First-principles data

Compound	Space group	Case	Functional	Remark	Result
Sr3Mn2O5	Immm	-	r²SCAN	-	volume 14 Å³ per atom
Ba$_2$TlNbO$_6$	I4/m	-	r²SCAN	-	calculated smallest direct gap 2.681 eV
BaTiSe$_3$ (barium titanium selenide)	P3m1	sheared by +4.5% between the [0001] and [11$\bar{2}$0] axes	PBEsol	doubtful	static dielectric constant 25
CoNi$_4$Cu$_3$	P2/m	(001)-plane biaxial strain: +1%	PBEsol+DMFT	-	largest lasting moment of a d shell in the paramagnet 1.220 μB; largest instantaneous moment of a d shell 1.698 μB; mass enhancement of the quasiparticles 2.589